Computed values

## CdCsLiO2 [C2/m]
DFT-PBEsol results
mean atomic volume: 17.0 A^3/atom

## Au3RbSn [R3m]
DFT-PBEsol results
mean atomic volume: 27.4 A^3/atom

## AgPd4 [R-3m]
DFT-PBEsol results
mean atomic volume: 14.9 A^3/atom

## ordered Zr0.4Ti0.6N [Immm]
DFT (r2SCAN) results
mean atomic volume: 10.6 A^3/atom

## AsCaHMn [P4/nmm]
SevenNet-l3i5 (machine-learned potential) results
mean atomic volume: 17.0 A^3/atom

## Y3Pt [Pnma]
r²SCAN+rVV10 results
mean atomic volume: 27.5 A^3/atom

## Ti2MnSe6 [C2/m]
rVV10 results
mean atomic volume: 22.1 A^3/atom

## Al4CoCu3 [P4/mmm]
r²SCAN+rVV10 results
mean atomic volume: 12.4 A^3/atom